DFT results

crystal & symmetry & theory & result \\
\hline
ZnCd2Se3 & Cmc2_1, #36 & DFT-HSE06 & formation energy -0.79 eV per atom \\
AcBO3 & Pnma & DFT-r2SCAN & density 7.01 g/cm³; energy above competing phases -145 meV/atom; cohesive energy 7.01 eV/atom \\